Calculated properties

| Crystal | Symmetry | System | Method | Remark | Result |
|---|---|---|---|---|---|
| ordered Sr0.5Ca1.5HgSn | P-4m2, tetragonal | uniaxially strained by +3% along [001] | PET-MAD-S 1.6 (machine-learned potential) | - | energy relative to the unstrained cell 6.651 meV/atom; uniaxial stress, positive in tension 2.426 GPa |
| 8H-zinc sulphide | P63mc, hexagonal | -1.5% (0001) biaxial strain | MACE-MPA-0 (machine-learned potential) | - | energy relative to the unstrained cell 4.366 meV/atom; mean in-plane stress, positive in tension -2.361 GPa |
| rutile germania | - | [110]–[001] shear strain: +1.5% | rigid-ion Morse (force field) | - | energy relative to the unstrained cell 1.116 meV/atom; shear stress 2.536 GPa |
| ordered Al0.2Sc0.8N | R-3m, rhombohedral | +1% (0001) biaxial strain | PBE | - | energy relative to the unstrained cell 3.272 meV/atom; mean in-plane stress, positive in tension 4.754 GPa |
| ordered W0.5Mo0.5Si2 | P2, monoclinic | -3% (001) biaxial strain | HSE06 | doubtful: it includes the strain energy of another functional's geometry | energy relative to the unstrained cell 40.40 meV/atom |
| ordered MoS1.5Se0.5 | - | 2D sheet, ε = +1.5% along the shortest lattice translation, zero transverse strain | Stillinger-Weber (force field) | - | energy relative to the unstrained cell 2.046 meV/atom; uniaxial stress, positive in tension 1.482 N/m |
| hexagonal tungsten disilicide | P6222, hexagonal | -3% (0001) biaxial strain | PBE | - | energy relative to the unstrained cell 35.08 meV/atom; mean in-plane stress, positive in tension -14.50 GPa |
| Mo5Cr2 | Fmmm | +2% biaxial strain in the (001) plane, other dimensions held | MACE-MPA-0 (machine-learned potential) | - | energy relative to the unstrained cell 23.36 meV/atom; mean in-plane stress, positive in tension 11.98 GPa |
| TiSO5 | Pnma, orthorhombic | uniaxial strain ∥ [010]: +2%, transverse dimensions constant | PBEsol | - | energy relative to the unstrained cell 2.169 meV/atom; uniaxial stress, positive in tension 3.014 GPa |
| ordered PbS0.5Se0.5 | P4/nmm, tetragonal | biaxially strained by +1.5% in the (001) plane, cell otherwise fixed | PET-MAD-S 1.6 (machine-learned potential) | - | energy relative to the unstrained cell 5.165 meV/atom; mean in-plane stress, positive in tension 1.876 GPa |
| ordered GaSe0.875S0.125 | P3m1, trigonal | +1% (0001) biaxial strain | PET-MAD-S 1.6+D3(BJ) (machine-learned potential) | - | energy relative to the unstrained cell 1.804 meV/atom; mean in-plane stress, positive in tension 1.180 GPa |
| CaCd2ZnO4 | Pm, monoclinic | [010]–[001] shear strain: +3.6% | PBE | - | energy relative to the unstrained cell 1.322 meV/atom; shear stress 0.733 GPa |